First-principles data

With B2GP-PLYP-D3(BJ)//ωB97X-D3(BJ), we obtain for the gas-phase ion-pair formation e⁻ + HiPr-fmd → (CH3)2CHNHCHNC(CH3)2⁺ + H⁻ + e⁻ (parent molecule: N,N'-diisopropylformamidine) (remark: not checked against measurements) a thermochemical threshold energy at 0 K of 8.23 eV. With r²SCAN-D4//ωB97X-D3(BJ), we obtain for the gas-phase EI fragmentation BH3(AsH3) + e⁻ → [BH2(AsH3)]⁺ + H + 2e⁻ (remark: not checked against measurements) a thermochemical threshold energy at 0 K of 10.62 eV. With PBE0-D3(BJ)//ωB97X-D3(BJ), we obtain for the gas-phase EI fragmentation SiClBrI2 + e⁻ → [SiBrI2]⁺ + Cl + 2e⁻ (remark: not checked against measurements) a thermochemical threshold energy at 0 K of 11.65 eV. With CCSD(T)//ωB97X-D3(BJ), we obtain for the electron-attachment-induced fragmentation of vapor-phase HfCl2Br into HfCl2⁻ and neutral Br (remark: not checked against measurements) a thermochemical threshold energy at 0 K of 3.06 eV. Calculations on the gas-phase dissociative ionization e⁻ + Zr(OtBu) → Zr + OtBu⁺ (rearranged) + 2 e⁻ with CCSD(T)//ωB97X-D3(BJ) (remark: not checked against measurements; an atom's spin-orbit lowering may be too small) yield a thermochemical threshold energy at 0 K of 11.04 eV. Calculations on gas-phase dissociative attachment (e + SnH2(AsH3) → AsH3 + SnH2⁻) with PBE0-D3(BJ)//ωB97X-D3(BJ) (remark: not checked against measurements) yield a thermochemical threshold energy at 0 K of -0.64 eV. Calculations on the gas-phase dissociative electron attachment e⁻ + Te(NH2)(NEtMe) → Te(NH2)⁻ + NEtMe with B2GP-PLYP-D3(BJ)//ωB97X-D3(BJ) (remark: not checked against measurements) yield a thermochemical threshold energy at 0 K of 0.34 eV. With CCSD(T)//ωB97X-D3(BJ), we obtain for the electron-attachment-induced fragmentation of vapor-phase GaCl2(PH3) into GaCl(PH3)⁻ and neutral Cl (remark: not checked against measurements) a thermochemical threshold energy at 0 K of 2.09 eV. With CCSD(T)//ωB97X-D3(BJ), we obtain for the gas-phase dissociative electron attachment e⁻ + GaMe2(OEt) → GaMe2 + OEt⁻ (remark: not checked against measurements) a thermochemical threshold energy at 0 K of 2.57 eV. With B2GP-PLYP-D3(BJ)//ωB97X-D3(BJ), we obtain for the gas-phase dissociative ionization e⁻ + As(OMe)3 → As(OMe)2 + OCH3⁺ (rearranged) + 2 e⁻ (remark: not checked against measurements) a thermochemical threshold energy at 0 K of 10.48 eV. With r²SCAN-D4//ωB97X-D3(BJ), we obtain for the ionizing electron–MgH(OH) collision in the gas phase that yields the MgH cation, a neutral OH fragment and 2 free electrons (remark: not checked against measurements) a thermochemical threshold energy at 0 K of 11.64 eV. Calculations on fragmentation of a free BiH molecule into Bi⁺ + H⁻ by inelastic electron scattering with r²SCAN-D4//ωB97X-D3(BJ) (remark: not checked against measurements; an atom's spin-orbit lowering may be too small) yield a thermochemical threshold energy at 0 K of 9.02 eV. Calculations on the gas-phase ion-pair formation e⁻ + AlH2(nBu) → AlH(nBu)⁺ + H⁻ + e⁻ with r²SCAN-D4//ωB97X-D3(BJ) (remark: not checked against measurements) yield a thermochemical threshold energy at 0 K of 8.80 eV. Calculations on the gas-phase dissociative electron attachment e⁻ + GaHF → GaF + H⁻ with B2GP-PLYP-D3(BJ)//ωB97X-D3(BJ) (remark: not checked against measurements) yield a thermochemical threshold energy at 0 K of 0.28 eV. With ωB97M-V//ωB97X-D3(BJ), we obtain for the gas-phase ion-pair formation e⁻ + AsCl2(NEt2) → AsCl(NEt2)⁺ + Cl⁻ + e⁻ (remark: not checked against measurements) a thermochemical threshold energy at 0 K of 6.37 eV. Calculations on the gas-phase dissociative ionization e⁻ + BMe2Br → BMe2 + Br⁺ + 2 e⁻ with r²SCAN-D4//ωB97X-D3(BJ) (remark: not checked against measurements) yield a thermochemical threshold energy at 0 K of 16.28 eV.